Simulation summary

AlCdSbTe in R3m, #160, vacancy on the cadmium sublattice (V_Cd), defect formation energy minimized over growth conditions / r2SCAN+rVV10 with HSE06 band edges (remark: further charges may be stable) / formation energy (charge -1, Fermi level at VBM): 1.91 eV / formation energy (charge -2, Fermi level at VBM): 2.71 eV
silicon, indium–sulfur complex (In_Si–S_Si) / r²SCAN / association energy (In_Si[-1] + S_Si[+2] ⇌ (In_Si-S_Si)[+1], energy cost of separating the pair): 1.72 eV / association energy (In_Si[-1] + S_Si[+1] ⇌ (In_Si-S_Si)[0], energy cost of separating the pair): 1.32 eV
C18H28Cl4N4O10S2Zn in P-1, #2, (010) face, terminated by 2 H (out of 3 H) over H (out of 3 H) and H, from the bulk band edges / r2SCAN+rVV10 / EA: 2.36 eV
Heusler Co2GaV, (110) face, terminated by Co2GaV over Co2GaV / r²SCAN / atom-projected moment m of the Co atoms closest to the surface: 1.13 μB
La5Ir2O12 in C2/m, (100) surface, ending in 2 La over 4 O, from the bulk band edges / HSE06 / EA: 1.93 eV
PdB2O4 in I-42d, Er on Pd's site, site 4a at 0 0 0 / HSE06 (remark: further charges may be stable; 4f levels left out) / donor level (+1/0) above E_v: 2.45 eV / donor level (+1/0) below E_c: 0.48 eV
CdCN2 in R-3m, O on N's site / DD-RSH-CAM / transition level (+1/-1) above E_v: 3.37 eV / transition level (+1/-1) below E_c: 1.20 eV
N2SiSr in P21/c, #14, (110) face, terminated by N over Si, N and Sr / r²SCAN / surface formation energy: 1.22 J/m2